Computed values

| compound | space group | case | method | mass density [g/cc] | relative volume difference from the pristine crystal with the same number of sites (uncertain by 0.5 percentage points or more) [%] |
|---|---|---|---|---|---|
| TiSi2 (titanium disilicide) | Fddd | randomly located titanium vacancy defects (V_Ti), 11.9 per 100 lattice sites, or 36% of the Ti sites | PBEsol | 3.63 | -3.7 |